At the r2SCAN+U level, Sr2FeUO6 (P21/c) shows a shear modulus μ of 46 GPa and a tensile modulus of 123 GPa.